{"compound": "amorphous La75Al25 oxide", "method": "r2SCAN with HSE06's shift", "remark": "a learned potential made the glass", "computed Tauc optical gap [eV]": 5.15, "n at 633 nm": 1.993}
{"compound": "amorphous Hf95Ge5 oxide", "method": "r2SCAN with HSE06's shift", "remark": "a learned potential made the glass", "computed Tauc optical gap [eV]": 5.44, "n at 633 nm": 2.083}
{"compound": "amorphous Si53Mg34Y13 oxide", "method": "r2SCAN with HSE06's shift", "remark": "a learned potential made the glass", "computed Tauc optical gap [eV]": 6.15, "n at 633 nm": 1.626}
{"compound": "ZrO2-La2O3-Lu2O3-BaO glass (molar ratio 56.8:13:10.5:19.8)", "method": "r2SCAN with HSE06's shift", "remark": "a learned potential made the glass", "computed Tauc optical gap [eV]": 5.20, "n at 633 nm": 2.056}
{"compound": "ZrO2-HfO2-La2O3 glass (molar ratio 42.1:40.9:17)", "method": "r2SCAN with HSE06's shift", "remark": "a learned potential made the glass", "computed Tauc optical gap [eV]": 5.25, "n at 633 nm": 2.098}
{"compound": "Zr0.56Hf0.44O1.38N0.41 glass", "method": "r2SCAN with HSE06's shift", "remark": "a learned potential made the glass", "computed Tauc optical gap [eV]": 3.75, "n at 633 nm": 2.315}
{"compound": "Al2O3-SiO2-MgO-SrO glass (molar ratio 25.8:32.7:23.9:17.6)", "method": "r2SCAN with HSE06's shift", "remark": "a learned potential made the glass", "computed Tauc optical gap [eV]": 5.64, "n at 633 nm": 1.626}
{"compound": "La2O3-SiO2-Nb2O5 glass (molar ratio 55.1:30.5:14.4)", "method": "r2SCAN with HSE06's shift", "remark": "a learned potential made the glass", "computed Tauc optical gap [eV]": 4.84, "n at 633 nm": 1.999}